r2SCAN run on Ba2KIO6 (space group Fm-3m, #225) finished: net magnetic moment μ = 0.00 μ_B/atom
r2SCAN run on Ni2Hf2H (space group Amm2, #38) finished: net magnetic moment μ = 0.00 μ_B/atom
r2SCAN run on Sn3CdCa5 (space group P6_3/mcm, #193) finished: net magnetic moment μ = 0.00 μ_B/atom
r2SCAN run on Hf5Ti5Ni4Os6 (space group Pmm2) finished: net magnetic moment μ = 0.00 μ_B/atom
r2SCAN run on Ru4LaP12 (space group Im-3, #204) finished: net magnetic moment μ = 0.00 μ_B/atom
r2SCAN+rVV10 run on AgRhRuBr6 (space group Fdd2) finished: net magnetic moment μ = 0.00 μ_B/atom
r2SCAN run on In8CoY2 (space group P4/mmm, #123) finished: net magnetic moment μ = 0.00 μ_B/atom
r2SCAN run on Al3Rh4 (space group R-3, #148) (remark: the magnetic order is undecided) finished: net magnetic moment μ = 0.06 μ_B/atom
r2SCAN run on Tc2Lu2O7 pyrochlore finished: net magnetic moment μ = 0.00 μ_B/atom
PBE run on Cd2B2O5 (space group P-1) finished: net magnetic moment μ = 0.00 μ_B/atom
PBE run on hollandite-type Ru4KO8 finished: net magnetic moment μ = 0.00 μ_B/atom
r2SCAN run on Fe3As (space group Pm-3m, #221) finished: net magnetic moment μ = 2.16 μ_B/atom
PBE run on Sn2Nb5Zr (space group P-4m2, #115) finished: net magnetic moment μ = 0.00 μ_B/atom
r2SCAN run on ZnBeNi2 (space group Fm-3m, #225) finished: net magnetic moment μ = 0.08 μ_B/atom
r2SCAN run on MgS3 (space group P-421m) finished: net magnetic moment μ = 0.00 μ_B/atom
r2SCAN+rVV10 run on BaPd2Ga (space group Pmmn) finished: net magnetic moment μ = 0.00 μ_B/atom